First-principles data

## Mo3S5Se, free-standing 2D crystal
PBE results
remark: doubtful: it includes the strain energy of another functional's geometry
E_f: -0.90 eV per atom

## Sn2CO6 (C2)
PBE results
calculated band gap: 1.91 eV